harmonic transition-state theory on optB88-vdW//rev-vdW-DF2 predicts that the dissociation step *CCHCC → *CCHC + *C on the (211) facet of Ir (remark: the same calculation in rev-vdW-DF2 missed its lab check on barriers) has a log10(kf/s⁻¹) at 200 °C of -2.8, a log10(kf/s⁻¹) at 300 °C of 0.0, a log10(kf/s⁻¹) at 400 °C of 1.9 and a log₁₀(k_−1/s⁻¹), reverse step, per site with θ = 1 for each reacting adsorbate, T = 300 °C of -3.5.
HSE06 gives a vacancy of N in wurtzite AlN in P63mc (charge -2, spin 1/2, about Cs symmetry, nucleus: Al with 4 N at 1.86 to 1.90 Å, 5.24 Å from the atom with the most spin, mean of 2 alike) (remark: the isotropic part lacks core polarization) a principal ²⁷Al hyperfine coupling of smallest magnitude of 26.9 MHz, a principal ²⁷Al hyperfine coupling of second-largest magnitude of 27.2 MHz and a ²⁷Al principal hyperfine constant Aii (largest in magnitude) of 32.1 MHz.
a collision-limit estimate on PBE0-D3(BJ) with Lindemann falloff predicts that the gas-phase reaction ZrCpCl3 → ZrCpCl2 + Cl (remark: not checked against measurements) has a log k upper limit (base 10, k in s⁻¹) at 300 °C and 100 Pa N2 of -25.0.
optB88-vdW//r2SCAN+rVV10 gives the reaction O-H* + Ti(NMe2)4 → O-Ti(NMe2)3* + HNMe2 (Ti(NMe2)4 = tetrakis(dimethylamido)titanium) on amorphous SiO2 with 4.1 OH per 100 Å² of surface (in-plane cell area 1.45 nm²) (remark: not checked against measurements; one patch of a glass that a learned potential made; the slab has a lower form) an energy of the adsorbed products relative to the separated reactants of -1.69 eV, a reaction energy from the separated reactants to the separated products of -1.51 eV and a product desorption energy of 0.17 eV.
r2SCAN with HSE06 band edges + a polaron self-interaction correction gives a K dopant on a Zn site in wurtzite zinc oxide in No. 186 (at the chemical-potential limit giving the lowest formation energy, Δμ(K) = -1.68 eV, Δμ(Zn) = -2.18 eV (elemental references)) (remark: not converged with the cell's size; not checked against measurements) an E_form at the VBM (q = 0) of 2.70 eV.
ωB97X-D3(BJ) predicts that gaseous IrHCl (name: chlorohydridoiridium) has a q_Hirshfeld(Ir) of 0.22 e, a q_Hirshfeld(H) of -0.02 e, a q_Hirshfeld(Cl) of -0.20 e, a Hirshfeld spin population ρ_spin(Ir) of 1.00, a Hirshfeld spin population ρ_spin(H) of 0.00 and a Hirshfeld spin population ρ_spin(Cl) of 0.00.
rev-vdW-DF2 predicts that breakdown of CF3C(O)2CHC(CF3)O already adsorbed on rhodium (211) into CHC(CF3)O* and CF3C(O)O* (remark: not checked against measurements) has an energy of reaction with all species adsorbed separately of -1.03 eV.
B2GP-PLYP-D3(BJ)//ωB97X-D3(BJ) predicts that the gas-phase dissociative ionization e⁻ + CF3C≡CF → C3F3⁺ + F + 2 e⁻ (parent molecule: tetrafluoropropyne) (remark: this method's mean absolute error is over its lab check's limit) has a thermodynamic energy threshold E_thr at 0 K of 12.93 eV.
LAK on r2SCAN geometries gives InGaZnO4:Ta (R3m) at a doping concentration of 7.7×10²⁰ cm⁻³ (6.25% of Ga replaced) (ordered uncharged dopants in a crystal with separate gallium and zinc layers, r2SCAN-optimized lattice of the undoped material, spin-orbit effects ignored) (remark: the same calculation in HSE06 missed its lab check) a Burstein–Moss shift of the undoped host at the same electron concentration in the rigid-band approximation of 1.409 eV, a Drude effective mass of the dopant-free host with as many conduction electrons, modelled with rigid bands of 0.497 m_0 and a bare plasma energy for the same number of electrons in the rigid bands of the undoped host of 2.06 eV.
PBEsol predicts that copper segregated at the Mo(110)∥TiN(001) coincidence interface (one solute atom per 0.84 nm², with TiN strained -1.9% and -4.1% to fit a 12:10 surface-cell match at 26.2° rotation) (remark: not checked against measurements; an idealized interface, with no sites tried inside the TiN) has an impurity segregation energy from substitutional solution in bulk molybdenum, energetically most favourable site (negative if bound) of -1.30 eV.
HSE06 at r2SCAN's lattice gives the complex formed by a Sc dopant on a Hf site and a N dopant on an O site in monoclinic hafnium oxide (defect charge +1, O site with CN = 3, C1 point symmetry) a d(N–O) at the defect of 1.382 Å.
r2SCAN+rVV10 gives the etch step *Ti + *OH + HF(g) → *Ti-F + H2O(g) (HF turning OH into H2O) on TiN(111), with a full layer of O in the places of the next N, and H on one O in three (0.93 nm² slab cell) a r(Ti-F) at the TS, bond formed of 1.96 Å, a r(O-H) at the TS, bond formed of 1.02 Å, a r(F-H) at the TS, bond broken of 1.32 Å, a length of the shortest of 3 scissile O-Ti bonds in the transition-state geometry of 2.11 Å, an O–Ti separation at the saddle point (longest of 3 bonds broken in the reaction) of 3.31 Å and a lower bound for the TS imaginary mode (magnitude) of 131 cm-1.
HSE06 band edges on the r2SCAN+rVV10 line-up predicts that a ferroelectric Pca2_1 Hf0.5Zr0.5O2(001) film sandwiched between Mo(110) electrodes under short-circuit conditions (8 cation planes thick, ordered alloy, bcc Mo strained to fit the film, abrupt single-domain model, polarization counted from cubic fluorite, with 1/2 O added and 1/2 H added for each outermost cation at its top interface, polarized toward the top interface) (remark: this method missed its lab check) has an electron Schottky barrier height with polarization pointing away from the interface of 2.03 eV, an electron barrier height for polarization directed toward the interface of 1.90 eV, a depth of the valence-band maximum below the electrode Fermi level (P away from the interface) of 3.73 eV and a p-type Schottky barrier with polarisation pointing towards the interface of 3.86 eV.
a collision-limit estimate on r2SCAN-D4//PBE0-D3(BJ) with Lindemann falloff predicts that the gas-phase reaction MoO2I → MoO2 + I (remark: not checked against measurements) has a log k upper limit (base 10, k in s⁻¹) at 300 °C and 100 Pa N2 of -15.9.
LDA gives a 3-layer stack of WSi2N4 in AbBcBbA BaAcAaB AbBcBbA stacking (registry given bottom first, anions in caps) (remark: not checked against measurements) a theoretical band-gap energy of 1.99 eV.
r²SCAN gives F in an interstitial position in Pd2Si (palladium silicide) in No. 189 (ground-state configuration, F adjacent to 1 Si) a d_min(F-Si) of 1.70 Å and a distance between the F atom and the closest Si site of the perfect lattice of 1.10 Å.